First-principles data

| Compound | System | Method | Remark | ε(0/-1) above the valence band of orthorhombic-phase Hf0.5Zr0.5O2 [eV] | ε(0/-2) above the valence band of orthorhombic-phase Hf0.5Zr0.5O2 [eV] | ε(-1/-2) above the valence band of orthorhombic-phase Hf0.5Zr0.5O2 [eV] |
|---|---|---|---|---|---|---|
| V_O–2H complex near the o-Hf0.5Zr0.5O2(100)/a-SiO2 interface | 1.8 Å into the orthorhombic Hf0.5Zr0.5O2 from interface 1 | HSE06 hybrid DFT | one site in one model; this method missed its lab check | 5.13 | 5.13 | 5.13 |